First-principles data

Ag1 La1 Sr1 Zn1 (Pm, no. 6), Pm order with 75% unlike pairs by PBEsol -> DOS near E_F (about ±0.4 eV) 0.898 states/eV per atom, ΔE relative to the Amm2 configuration -7.120 meV atom⁻¹
Ir1 Mo3 (P3m1, no. 156) by optB88-vdW -> DOS near E_F (about ±0.4 eV) 1.028 states/eV per atom
Ni1 Se3 Y1 (Pnma, no. 62) by BEEF-vdW -> DOS near E_F (about ±0.4 eV) 0.384 states/eV per atom
Al3 Hf2 Ru1 (P6_3/mmc, no. 194) by r²SCAN+SOC -> DOS near E_F (about ±0.4 eV) 0.671 states/eV per atom
Hf1 Nb1 Te8 Zr2 (P2/m, no. 10) by rVV10 -> DOS near E_F (about ±0.4 eV) 0.492 states/eV per atom, Voigt–Reuss–Hill shear modulus 20.56 GPa, E_VRH 50.61 GPa, VRH Poisson's ratio 0.231
Nb3GeO6 (P6322), on the lattice of Nb3SnO6 by r2SCAN -> DOS near E_F (about ±0.4 eV) 0.417 states/eV per atom
CuAl2O4 spinel, at 6 GPa by r2SCAN -> DOS near E_F (about ±0.4 eV) 0.419 states/eV per atom, spin polarization around the Fermi energy -96.58 %, maximum site-projected spin moment 0.670 μB
Sc2 Si1 Te5 Y3 (C2/m, no. 12), +1.6% biaxial strain in the (010) plane, other dimensions held by HSEsol+SOC -> DOS near E_F (about ±0.4 eV) 0.271 states/eV per atom
C5 S1 Ti6 (C2/m, no. 12) by MS2 -> DOS near E_F (about ±0.4 eV) 0.283 states/eV per atom
Ba1 Fe1 Ni1 P2 (F222, no. 22) by PBEsol -> DOS near E_F (about ±0.4 eV) 0.670 states/eV per atom, Voigt–Reuss–Hill shear modulus 51.27 GPa, E_VRH 127.7 GPa, maximum site-projected spin moment 1.158 μB, VRH Poisson's ratio 0.246, longitudinal acoustic velocity (polycrystalline average) 5.051 km/s
Au4 S3 (I4_1/amd, no. 141), on the lattice of Cu4S3 by SOGGA -> DOS near E_F (about ±0.4 eV) 0.407 states/eV per atom
Fe1 Ga1 Mn1 W1 (P-42m, no. 111) by PBEsol -> DOS near E_F (about ±0.4 eV) 0.548 states/eV per atom, ΔE relative to the F-43m configuration 34.07 meV atom⁻¹